When the Sr-In-Ga compound Sr2InGa7 in P-4m2 is calculated with r²SCAN, the interband ε2 (3 eV) is 20 and the interband ε2 (5 eV) is 4.8.

We ran r²SCAN on the Mg-Ag-Al compound Mg2Ag7Al2 in Imm2 and found that its interband ε2 (0.5 eV) is 124, its interband ε2 (0.75 eV) is 40, its interband ε2 (1 eV) is 40, its interband ε2 (1.25 eV) is 33, its interband ε2 (1.5 eV) is 28 and its interband ε2 (2 eV) is 21.

When YZn3Ga in I4mm is calculated with r²SCAN, the interband ε2 (0.5 eV) is 22, the interband ε2 (0.75 eV) is 29, the interband ε2 (1 eV) is 29, the interband ε2 (1.25 eV) is 21, the interband ε2 (1.5 eV) is 15 and the interband ε2 (2 eV) is 15.

When the Sc-Ni-In compound Sc12Ni5In in Immm is calculated with r²SCAN, the interband ε2 (3 eV) is 12 and the interband ε2 (5 eV) is 5.9.